First-principles data

Crystal & Symmetry & Method & Result \\
\hline
K3Pu(BO3)2 & C2/m & DFT (r2SCAN) & closest B–O contact distance 1.38 angstrom; closest Pu–O contact distance 2.37 angstrom; closest K–O contact distance 2.68 angstrom \\
Ca4Zn2In & R-3m & DFT (r2SCAN) & theoretical band gap 0.0 eV \\
orthorhombic ScZnBa₂Se₅ & Cmc2₁ & r2SCAN+rVV10 & maximum ρλ over the transport axes 99.2 ×10⁻¹⁶ Ω m² \\
monoclinic SnSc₂Te₄ & C2/m & r2SCAN+rVV10 & dE_g/dP -72.4 meV/GPa; theoretical band gap volume deformation potential 2.82 eV; theoretical V(∂E_g^dir/∂V) 3.00 eV; modulus of hydrostatic compression 39.0 GPa \\